Calculated properties

DFT (LDA) run on (110) FeCaBa2O6 surface (Fm-3m), 5.8 Å film finished: ionization potential = 4.5 eV
r²SCAN+D3(BJ)-ATM run on (100) Ruddlesden-Popper ZrBa2O4 surface, 10.4 Å film finished: ionization potential = 3.9 eV
r²SCAN+rVV10 run on (11-20) wurtsalt ZrZnN2 surface (P3m1), 4.9 Å film finished: ionization potential = 4.3 eV
DFT-HSE06 run on (010) SrSbO2Cl surface (P21/m), 4.2 Å film finished: ionization potential = 6.6 eV